the gas-phase dissociative electron attachment e⁻ + SiMe(OMe)2 → SiMe(OMe) + OCH3⁻ / PBE0-D3(BJ)//ωB97X-D3(BJ) (remark: not checked against measurements) / reaction threshold energy from thermochemistry at 0 K 1.92 eV
the gas-phase ion-pair formation e⁻ + Mo(NtBu)H → Mo(NtBu)⁺ + H⁻ + e⁻ / CCSD(T)//ωB97X-D3(BJ) (remark: not checked against measurements; some of this molecule's thresholds have a large triples correction) / reaction threshold energy from thermochemistry at 0 K 8.21 eV
gas-phase dissociative electron attachment e⁻ + Hacac → CH3C(O)CHC(CH2)OH⁻ + H, parent molecule: acetylacetone (enol) / B2GP-PLYP-D3(BJ)//ωB97X-D3(BJ) (remark: not checked against measurements) / reaction threshold energy from thermochemistry at 0 K 1.76 eV
gas-phase dissociative ionization e⁻ + Zr(NH2)2(NMe2)2 → Zr(NH2)2(NMe2)⁺ + NMe2 + 2 e⁻ / r2SCAN-D4//ωB97X-D3(BJ) (remark: not checked against measurements) / reaction threshold energy from thermochemistry at 0 K 8.99 eV